{"formula": "4H-SiC", "sg": "P63mc", "case": "O on C's site, 4H polytype, hexagonal (h) C site, neutral, O relaxed off the site, averaged over directions", "xc": "PBEsol (partly with r2SCAN force constants) + T-matrix and Boltzmann transport", "remark": "the same calculation in r2SCAN missed its lab check; rough, as it's largely extrapolated to long waves; from a small supercell, whose images affect the defect strongly", "phonon heat conductivity for 1 × 10²¹ defects per cubic centimeter at room temperature [W/(m K)]": 59.0}